At the r2SCAN level, Ga incorporated on the Sn sublattice (Ga_Sn) in SrMg2SnSi in I4mm (1 in 5) shows a DOS near E_F (about ±0.4 eV) of 0.294 states/eV per atom.
According to r2SCAN, a neutral missing Al atom (V_Al) (10-fold site) in SrPd4Al8 in C2/m (26-atom cell) has a DOS near E_F (about ±0.4 eV) of 0.339 states/eV per atom.
At the r2SCAN+rVV10 level, Ti2Co3Si in P63/mmc shows a DOS near E_F (about ±0.4 eV) of 0.957 states/eV per atom.
According to r2SCAN+D3(BJ), In incorporated on the Nb sublattice (In_Nb) in Ta2NbMoSe8 in P-6m2 (1 in 4) (remark: doubtful: the cells may differ in a second way, such as a distortion that only some of them made, so their differences needn't come from the stated change) has a DOS near E_F (about ±0.4 eV) of 0.424 states/eV per atom.
At the r2SCAN level, neutral interstitial Si (Si_i) in Mg15Si in P-6m2 (48-atom cell) shows a DOS near E_F (about ±0.4 eV) of 0.372 states/eV per atom.
According to LDA, Pt incorporated on the Co sublattice (Pt_Co) (site 2 of 2) in FeCo2NiSe6 in R3 (1 in 6) has a DOS near E_F (about ±0.4 eV) of 0.753 states/eV per atom.
According to MS-PBEl, Fe substituting for Co in Mg4Co in C2/c (1 in 6) has a DOS near E_F (about ±0.4 eV) of 0.440 states/eV per atom, a spin polarization around the Fermi energy of -20.94 %, a total spin moment per cell of 7.954 μ_B and a largest atomic spin magnetic moment of 2.336 μ_B.
According to PBEsol, Ti incorporated on the Ta sublattice (Ti_Ta) in TaNi5 in Cmmm (1 in 6) has a DOS near E_F (about ±0.4 eV) of 0.940 states/eV per atom.